First-principles data

Compound	Symmetry	Theory	Alloy formation enthalpy from the P4/nmm parent compounds MnGaGe and MnAlGe [meV atom⁻¹]	VRH Poisson's ratio	Aggregate compressional wave velocity V_P [km/s]	Shear sound speed (polycrystalline) [km/s]	θ_D from elastic constants [K]
Ga3AlMn4Ge4	I4mm, #107	PBEsol	0.120	0.298	5.546	2.973	406.3